Computed values

monoclinic PdNi3 (space group C2/m), (0 1 0)-oriented surface, d_slab = 5.2 Å; DFT-PBEsol; mean NN distance: 2.402 angstrom; distance between the top and bottom atomic planes of the slab: 3.990 angstrom; minimum distance between any two atoms: 2.358 angstrom
MgZr2In (space group I4/mmm), (100) surface, 10.9 Å film; DFT-r2SCAN; mean NN distance: 3.067 angstrom; distance between the top and bottom atomic planes of the slab: 8.933 angstrom; minimum distance between any two atoms: 3.020 angstrom
rhombohedral Sr2CuO2Br (space group R-3m), (11-20)-oriented surface, d_slab = 4.0 Å; DFT-HSE06; mean NN distance: 2.174 angstrom; distance between the top and bottom atomic planes of the slab: 2.403 angstrom; minimum distance between any two atoms: 1.793 angstrom
rhombohedral PtNi3 (space group R-3m), (11-20)-oriented surface, d_slab = 3.9 Å; DFT-PBEsol; mean NN distance: 2.370 angstrom; distance between the top and bottom atomic planes of the slab: 2.698 angstrom; minimum distance between any two atoms: 2.214 angstrom